vdW-DF2 run on trisilylamine adsorbed on bare θ-TaN(0001), ending in Ta, non-dissociative adsorption, θ = 1.12 nm⁻² (remark: the surface is metastable, as it has a lower form; at best metastable, as a reacted form is lower in r2SCAN+rVV10) finished: closest bonding distance of adsorbate N to surface Ta = 2.27 Å